formula	system	method	remark	initial-state In 1s core-level shift (CLS) from the mean In binding energy in the defect-free film [eV]	initial-state In 1s core-level binding energy shift relative to the same atom in the defect-free structure [eV]
amorphous InGaZnO4 of low density (4.75 g/cm³)	In atom (with a share of the trapped electrons; neighbours O at 2.14, 2.30 and 2.44 Å; nearest metal Zn at 3.24 Å; 3.88 Å from the defect) at interstitial H (charge -1; as a hydroxyl; nearest metals Ga at 2.3 Å, Zn at 2.5 Å, Ga at 2.7 Å, Ga at 2.8 Å and Zn at 3.0 Å)	DFT-r2SCAN	not checked against measurements; a learned potential made the glass; it may ionize in a larger cell; metals trap two of the electrons, and in HSE06 such forms are almost never as stable as charge +1; includes a lasting rearrangement of the glass; without the cell's charged background, about 0.2 eV higher per unit of positive charge; with the core hole its sign may differ	-0.44	-0.36